DFT results

formula & symmetry & system & functional & remark & result \\
\hline
Al5W & P6322, No. 182 & W-rich by 0.2 at.% & PBEsol + transition-state theory with r²SCAN vibrations & the same calculation in r2SCAN missed its lab check on diffusion in compounds; a lower path may exist & Arrhenius activation energy at 300 °C of the net-transport (not tracer) diffusivity of W (along c) 3.16 eV; log10 of the net-transport (not tracer) diffusivity of W in cm²/s at 100 °C (along c) -46.2; log10 of the net-transport (not tracer) diffusivity of W in cm²/s at 300 °C (along c) -31.3; log10 of the net-transport (not tracer) diffusivity of W in cm²/s at 400 °C (along c) -27.2 \\
W5Si3 & I4/mcm, No. 140 & Si-rich by 0.2 at.% & RPBE + transition-state theory with r²SCAN vibrations & the same calculation in r2SCAN missed its lab check on diffusion in compounds; leaves out a mechanism that could be faster; a lower path may exist & Arrhenius activation energy at 300 °C of the net-transport (not tracer) diffusivity of W (in the basal plane) 4.23 eV; log10 of the net-transport (not tracer) diffusivity of W in cm²/s at 100 °C (in the basal plane) -58.7; log10 of the net-transport (not tracer) diffusivity of W in cm²/s at 300 °C (in the basal plane) -38.7; log10 of the net-transport (not tracer) diffusivity of W in cm²/s at 400 °C (in the basal plane) -33.2 \\